rev-vdW-DF2 gives tetragonal NbWPt₆ in P4/mmm, #123 a density of electronic states g(E) within roughly 0.2 eV on either side of the Fermi level of 1.498 states/eV per atom.
HSE gives tetragonal Ba₂ZrO₂Se₂ in I4/mmm, #139 a calculated minimum direct band gap of 2.588 eV, a GH of 41.62 GPa, an aggregate Young's modulus Y (VRH) of 103.4 GPa, a C11 of 157.7 GPa, a C12 of 87.24 GPa and a C13 of 21.17 GPa.
MS-PBEl predicts that tetragonal ZrPd in P4/nmm, #129 (keeping the NbPd lattice) (remark: doubtful) has a mean Fermi speed of 3.607 10⁵ m/s.
DFT-LDA gives tetragonal VRhAuZn in I-4m2, #119 a density of electronic states g(E) within roughly 0.2 eV on either side of the Fermi level of 0.878 states/eV per atom, a mean Fermi speed of 1.981 10⁵ m/s, a spin polarization near the Fermi level of 70.88 % and a maximum local spin moment of 1.113 μ_B.
HLE17 predicts that orthorhombic Ti₃Pd₃GeSi₂ in Imm2, #44 (remark: doubtful) has an electron effective mass of 1.10 m_0.
GGA-PBEsol gives hexagonal HfTaSi in P-62m, #189 an E_form of -0.6 eV atom⁻¹.
mTASK predicts that Fe2Pt3Pd7 in C2/m (+1.8% shear strain between [010] and [100]) has a density of electronic states g(E) within roughly 0.4 eV on either side of the Fermi level of 0.719 states/eV per atom, a spin polarization near the Fermi level of -28.43 % and a maximum local spin moment of 3.717 μ_B.
DFT-LDA predicts that ZnSe in P63mc (started as P63mc (form 1)) (remark: doubtful: it includes the strain energy of another functional's geometry) has an E_form of -0.6 eV atom⁻¹. Experiment gives ZnSe (F-43m) a formation enthalpy of -39.9 kcal/mol, or -0.865 eV/atom.